Simulation summary

Q: What does r2SCAN+rVV10 give for Al2GeTe (space group I-42d) (at T = 600 K)?
A: The lattice thermal conductivity is 10 W/(m K), the isotopically pure lattice thermal conductivity is 11 W/(m K), the lattice thermal conductivity in 100 nm grains is 4.8 W/(m K), the lattice thermal diffusivity is 6.9 mm²/s, the isochoric heat capacity is 1.52 MJ/(m³ K) and the heat capacity weighted anharmonic linewidth percent of frequency is 1.8.